Computed values

| compound | symmetry | system | method | remark | result |
|---|---|---|---|---|---|
| Cu3Ni intermetallic | Pm-3m, no. 221 | (111)-oriented surface, film thickness 8.2 Å | WC | - | near-Fermi-level density of states (DOS, window half-width ≈ 0.2 eV) 0.518 states/eV per atom |
| TiTa2 | P-3m1 | (0001) surface, 14.1 Å film | GGA-PBEsol | - | near-Fermi-level density of states (DOS, window half-width ≈ 0.2 eV) 1.666 states/eV per atom |
| vanadium niobium carbide VNbC2 | P-6m2, no. 187 | - | RPBE | - | near-Fermi-level density of states (DOS, window half-width ≈ 0.2 eV) 0.746 states/eV per atom; ⟨vF⟩ 2.999 10⁵ m/s; spin polarisation of the electronic states near the Fermi level 4.79 %; largest on-site spin moment 0.396 μB |
| α-zirconium monosilicide | Pnma, no. 62 | - | LDA | - | near-Fermi-level density of states (DOS, window half-width ≈ 0.2 eV) 0.261 states/eV per atom |
| L21 ScCu2In | - | - | WC | - | near-Fermi-level density of states (DOS, window half-width ≈ 0.2 eV) 0.374 states/eV per atom; ⟨vF⟩ 6.060 10⁵ m/s |
| ordered Zr0.5Ti0.5Si2 | P2/c, no. 13 | (001)-oriented surface, film thickness 4.3 Å | vdW-DF-C09 | - | near-Fermi-level density of states (DOS, window half-width ≈ 0.2 eV) 0.509 states/eV per atom |
| bismuth | - | (11-20) film, approximately 9 Å thick, with In on the outermost Bi sites | GGA-PBEsol | - | near-Fermi-level density of states (DOS, window half-width ≈ 0.2 eV) 0.729 states/eV per atom |
| MnFe2Co2 intermetallic | Imm2, no. 44 | - | GGA-PBEsol | doubtful | near-Fermi-level density of states (DOS, window half-width ≈ 0.2 eV) 1.617 states/eV per atom; spin polarisation of the electronic states near the Fermi level 3.86 %; largest on-site spin moment 1.784 μB |
| TiMg intermetallic | Pm-3m, no. 221 | - | GGA-PBE | - | near-Fermi-level density of states (DOS, window half-width ≈ 0.2 eV) 0.821 states/eV per atom; ⟨vF⟩ 2.072 10⁵ m/s |
| NaMoSO | R3m, no. 160 | - | GGA-PBEsol | - | near-Fermi-level density of states (DOS, window half-width ≈ 0.2 eV) 0.396 states/eV per atom; ⟨vF⟩ 4.576 10⁵ m/s |
| Ti2GeSi3 | C2 | (100) surface, 6.3 Å film | GGA-PBEsol | - | near-Fermi-level density of states (DOS, window half-width ≈ 0.2 eV) 0.647 states/eV per atom |
| Mn3Ir intermetallic | P63/mmc, no. 194 | (10-10)-oriented surface, film thickness 8.9 Å | WC | doubtful | near-Fermi-level density of states (DOS, window half-width ≈ 0.2 eV) 1.016 states/eV per atom |
| tungsten titanium nitride WTiN2 | P-3m1, no. 164 | (10-10)-oriented surface, film thickness 4.9 Å | GGA-PBEsol | - | near-Fermi-level density of states (DOS, window half-width ≈ 0.2 eV) 0.515 states/eV per atom |
| rock salt hafnium carbide | - | (001)-oriented surface, film thickness 18.4 Å | GGA-PBEsol | - | near-Fermi-level density of states (DOS, window half-width ≈ 0.2 eV) 0.126 states/eV per atom |
| dizirconium silicide | I4/mcm, no. 140 | (100)-oriented surface, film thickness 13.1 Å | LDA | - | near-Fermi-level density of states (DOS, window half-width ≈ 0.2 eV) 0.730 states/eV per atom |
| HfZrN2 | P-6m2 | (11-20) surface, 7.9 Å film | GGA-PBE | - | near-Fermi-level density of states (DOS, window half-width ≈ 0.2 eV) 0.526 states/eV per atom |